Computed values

clean (10-10) surface of AlN, surface Al atom (bonded to 3 N, and to O of the adsorbate; 0.1 Å below the adsorbate-free surface's top heavy atom) beside intact adsorbed H2O2, coverage = 1.08/nm2
functional: r²SCAN+rVV10
remark: at best metastable, as a reacted form is lower
minimum bond distance r$_{min}$(Al–N): 1.79 Å
longest Al-N bond distance: 1.87 Å
distance from surface Al to the bonded O atom of the adsorbate: 1.91 Å